First-principles data

With PBEsol, we obtain for LaAgSb in P63/mmc a density of states N(E) averaged over approximately EF ± 0.2 eV of 0.767 states/eV per atom, a direction-averaged Drude plasma frequency of 2.982 eV, an in-plane Drude plasma frequency of 2.677 eV, an unscreened plasma frequency along c of 3.513 eV, an orientationally averaged ρλ figure of merit of 19.48 10⁻¹⁶ Ω m² and a ρ0λ within the basal plane of 27.52 10⁻¹⁶ Ω m².